{"compound": "Ir(Me-amd)(CO)2 adsorbed on Ir(111) precovered with 1.9 Me-amd per nm²", "system": "1.61 nm² cell, Me-amd: N,N'-dimethylacetamidinate", "method": "rev-vdW-DF2", "r_max(Ir–C), adsorbate-internal bonds [Å]": 2.04, "r_max(C–O), adsorbate-internal bonds [Å]": 1.20}